DFT results

Calculations on Sr$_2$TiSnO$_6$ in P4/mmm, tetragonal (at p = 3 GPa) with DFT-PBEsol (remark: without LO-TO splitting) yield a highest zone-center phonon frequency of 818 cm⁻¹.

Calculations on CoAl3 in Pm-3m with CHGNet 0.3.0 (machine-learned potential) (remark: without LO-TO splitting) yield a highest zone-center phonon frequency of 350 cm⁻¹.

With MACE-MPA-0 (machine-learned potential), we obtain for ScRh6AsP3 in P-6 (remark: without LO-TO splitting) a highest zone-center phonon frequency of 396 cm⁻¹.

With DFT (r2SCAN), we obtain for InGaO3 in R3c (+4.5% uniaxial strain along [0001]) (remark: without LO-TO splitting) a highest zone-center phonon frequency of 637 cm⁻¹.